Compound  System  Method  Remark  ΔBE(Zn 2p3/2) vs. the substrate peak [eV]
hydroxylated wurtzite ZnO(0001), with 5.6 bridging OH per nm²  surface Zn atom (bonded to 4 O; 1.2 Å below the adsorbate-free surface's top heavy atom; one of 4 alike) beside reacted SiH2Cl2 (split into ClH2Si (on O) and Cl (on Zn)), coverage 0.92 per nm²  HSE06 ΔSCF on r2SCAN+rVV10 geometries  its lab check passed, but had no case like this; the slab has an unscreened polarization field; the slab's own field lowers the top's lines by roughly 0.2 eV against the substrate's; other products may be lower  0.37